IrCo5 [P-62m], +3.6% shear strain between [1-100] and [0001]; vdW-DF-C09; magnetic moment per atom 1.25 μ_B/atom
PuSe2 [P4/nmm, no. 129], (001) biaxial strain, ε = +1.5%; optB86b-vdW; magnetic moment per atom 1.63 μ_B/atom
Co2Si [P-62m, no. 189]; optB86b-vdW+SOC; magnetic moment per atom 0.47 μ_B/atom
TiMnPtZn [I-4m2]; PBEsol+SOC; magnetic moment per atom 0.00 μ_B/atom
CoPd5 [Cmmm, no. 65], under 2.5 GPa pressure; r2SCAN; magnetic moment per atom 0.64 μ_B/atom
Nb3VS8 [P-6m2]; rVV10; magnetic moment per atom 0.15 μ_B/atom
EuReNO2 [I4/mcm, no. 140]; PBE+U; magnetic moment per atom 1.38 μ_B/atom
Co4Ag3 [R-3m, no. 166], +1.5% [11-20] uniaxial strain; PBEsol; magnetic moment per atom 0.96 μ_B/atom
ZrFePd2 [I4/mmm, no. 139]; PBEsol; magnetic moment per atom 0.59 μ_B/atom
Fe8GaC4 [I4/m], on the lattice of Fe8GaN4; r2SCAN; magnetic moment per atom 1.02 μ_B/atom
Ca2RuAg3O6 [C2/m, no. 12]; PBEsol; magnetic moment per atom 0.24 μ_B/atom
PtCoCu6 [P4/mmm, no. 123]; r2SCAN; magnetic moment per atom 0.21 μ_B/atom
Ag2Ni2TeO6 [C2/m]; HSE12s; magnetic moment per atom 0.36 μ_B/atom
MgNbFeAl [F-43m, no. 216], using the MgNbRuAl cell parameters; N12; magnetic moment per atom 0.00 μ_B/atom
CrAl [Fd-3m], +3% biaxial strain in the (110) plane, other dimensions held; HSE06; magnetic moment per atom 0.00 μ_B/atom
Zr2Mo2CrC5 [R3m, no. 160], +2% [0001] uniaxial strain; BEEF-vdW; magnetic moment per atom 0.20 μ_B/atom